Simulation summary

DFT (PBEsol) run on B1 PY, Te-for-P substitution (Te_{P}), 1 in 16 finished: substitution energy = 0.26 eV
DFT (PBEsol) run on CIn2NV4 (10-10) surface [#164], 7.8 Å film finished: density of states within about 0.2 eV of the Fermi level = 0.825 states/eV per atom, spin polarisation near the Fermi level = 4.94 %, largest spin moment on one atom = 0.770 μB
MACE-MPA-0 (machine-learned potential) run on Ca4CuGa [#97], neutral Cu vacancy (V_{Cu}), 24-atom cell, from the pure elements finished: defect formation energy = 0.38 eV
r2SCAN meta-GGA run on As3MoNb [#12], neutral As vacancy (V_{As}) (next to 3 Mo and 1 Nb), 30-atom cell, from the pure elements finished: defect formation energy = 2.87 eV
DFT (PBEsol) run on Cl6LaRb3 [#148], neutral Rb vacancy (V_{Rb}) (site 1 of 2), 30-atom cell, from the pure elements finished: defect formation energy = 5.30 eV
vdW-DF-cx run on SbScSe3 [#11], two-dimensional (2D) nanosheet, 1 layer finished: ionization potential = 5.46 eV
mBEEF run on PdSiTi [#189] finished: volume = 14.5 Å³ per atom
r2SCAN meta-GGA run on La8Al2Ge [C2/m], (001) surface, 6.7 Å film finished: mean distance to the nearest neighbour = 3.126 Å, distance between the film's outermost nuclei = 5.170 Å, shortest distance between two atoms = 3.071 Å
DD-PBE0 run on CsRbY2Se4 [P-6m2], neutral Y vacancy, 32-atom cell (remark: doubtful: the run may have ended in a false, metastable or unconverged electronic or spin state) finished: computed widest gap near the Fermi level = 2.038 eV, net spin moment of the cell = 0.500 μB, largest spin moment on one atom = 0.234 μB
HSE06 hybrid DFT run on brownmillerite Ba2In2O5, Ge-for-In substitution (Ge_{In}) (6-fold site), 1 in 8 (remark: doubtful: it includes the strain energy of another functional's geometry) finished: substitution energy = 1.07 eV
GFN1-xTB (tight binding) run on Al2As2Ga2PSb [#6] finished: volume = 23.5 Å³ per atom
DFT (PBEsol) run on Co4Pt2Cu [R-3m], (11-20) surface, 3.9 Å film finished: surface energy = 2.37 J/m²
r2SCAN meta-GGA run on CoPt [P-3m1] (remark: doubtful: it includes the strain energy of another functional's geometry) finished: energy of formation = -0.06 eV per atom [measured: CoPt (P4/mmm): formation enthalpy = -26.8 kJ/mol, or -0.139 eV/atom (ordered)]
HSE06 hybrid DFT run on Rh7Ti [#225], neutral Rh-on-Ti antisite defect (Rh_{Ti}), 32-atom cell finished: density of states within about 0.4 eV of the Fermi level = 0.792 states/eV per atom
rSCAN run on AuLa2Sb4 [#115], neutral Au vacancy (V_{Au}), 28-atom cell finished: density of states within about 0.4 eV of the Fermi level = 0.442 states/eV per atom
HSE06 hybrid DFT run on Bi2CuO4 [#130], Si-for-Cu substitution (Si_{Cu}), 1 in 4 (remark: not the ground state; doubtful: it includes the strain energy of another functional's geometry) finished: substitution energy = -1.81 eV
DFT-LDA run on FeIn2Se4 [#121] finished: computed band gap = 0.00 eV
r2SCAN meta-GGA run on Br6NaRbTe (11-20) surface [#149], 3.7 Å film finished: computed band gap = 0.00 eV
rev-vdW-DF2 run on Cl4NaOOs [#12] finished: density of states within about 0.2 eV of the Fermi level = 0.679 states/eV per atom
HSE06 hybrid DFT run on AsP3Te4Y8 [#166] finished: density of states within about 0.4 eV of the Fermi level = 0.303 states/eV per atom
r2SCAN+D3(BJ) run on Ga2InSe2Te [#1], neutral In vacancy (V_{In}) (next to 1 Ga and 3 Se), 36-atom cell, from the pure elements finished: defect formation energy = 2.89 eV
optB86b-vdW run on rhombohedral BaBiO3, K-for-Bi substitution (K_{Bi}) (site 2 of 2), 1 in 8 (remark: doubtful: it includes the strain energy of another functional's geometry) finished: substitution energy = 1.26 eV
TPSS run on O12TaY6 [#148], S-for-O substitution (S_{O}) (next to 4 Y), 8.33% S finished: density of states within about 0.4 eV of the Fermi level = 0.170 states/eV per atom
r2SCAN+D3(BJ) run on As4GaIn7P4 [#160], neutral P vacancy (V_{P}) (site 1 of 4), 48-atom cell, from the pure elements finished: defect formation energy = 3.00 eV